DFT results

formula & space group & theory & remark & result \\
\hline
L12 trititanium aluminide & Pm$\bar{3}$m, cubic & r2SCAN & - & Fermi-level spin polarization magnitude 0.00 % \\
Ba2Bi2O7 & R-3m & r²SCAN+rVV10 & - & Fermi-level spin polarization magnitude 28 % \\
Mo$_{4}$Bi$_{3}$O$_{16}$ & Cc, monoclinic & r2SCAN & the magnetic order is undecided & Fermi-level spin polarization magnitude 56 %; magnetic energy difference ΔE = E$_{other}$ − E$_{FM}$ (lowest-energy other order) 3 meV per magnetic atom \\